Simulation summary

Q: What does HISS give for pyrite-type magnesium dioxide (-4.5% equibiaxial strain in (001))?
A: The frequency of the lowest Γ-point optical mode (negative values denote imaginary frequencies) is 212.3 1/cm.

Q: What does SevenNet-0 (machine-learned potential) give for La2Rh [R-3m]?
A: The frequency of the lowest Γ-point optical mode (negative values denote imaginary frequencies) is 75.01 1/cm.

Task: estimate the r2SCAN meta-GGA result for AuCa$_{2}$As [Fm$\bar{3}$m, no. 225].
Answer: frequency of the lowest Γ-point optical mode (negative values denote imaginary frequencies) 65.88 1/cm

In experiments on AlN (P63mc) at ambient pressure, the thermal conductivity is 260 W/(m K) (ceramic, >99.8% purity). In experiments on AlN (phase not stated) at ambient pressure, the thermal conductivity is 185 W/(m K) (ceramic, sintered with 5% YF3, yttrium aluminate second phase). In experiments on AlN (wurtzite, P63mc) at ambient pressure, the thermal conductivity is 2.85 W/(cm K) (300 K, highest measured value).
Task: estimate the DFT (PBEsol) result for AlN (aluminium nitride) [P4$_{2}$/mnm, no. 136] (at 12 GPa).
Answer: frequency of the lowest Γ-point optical mode (negative values denote imaginary frequencies) 122.2 1/cm, average κ$_{L}$ at room temperature 238.9 W/m-K, 300 K lattice thermal conductivity (LTC) transverse to the c axis 206.2 W/m-K, κ$_{L}$ along the c axis at room temperature 304.1 W/m-K and average lattice thermal conductivity of the isotopically pure crystal at room temperature 239.2 W/m-K

Task: estimate the rVV10 result for HfSn3SSe7 [P3m1].
Answer: frequency of the lowest Γ-point optical mode (negative values denote imaginary frequencies) 14.82 1/cm

Task: estimate the DFT (PBEsol) result for GaCu$_{2}$CaSi [I4mm, no. 107].
Answer: frequency of the lowest Γ-point optical mode (negative values denote imaginary frequencies) 69.16 1/cm, phonon-limited in-plane resistivity ρ$_{ab}$ at room temperature 17.23 micro-ohm cm, c-axis ρ$_{e}$-ph at room temperature 11.02 micro-ohm cm, electron-phonon coupling parameter 0.465 and electron MFP at room temperature 7.617 nm

Q: What does HSE06 hybrid DFT give for InZnMg [F$\bar{4}$3m, no. 216] (using the MgAuIn cell parameters)?
A: The frequency of the lowest Γ-point optical mode (negative values denote imaginary frequencies) is 133.8 1/cm.

Task: estimate the optB88-vdW result for WAlS4 [Cmmm] (+5.4% shear strain between [100] and [001]).
Answer: frequency of the lowest Γ-point optical mode (negative values denote imaginary frequencies) -126.1 1/cm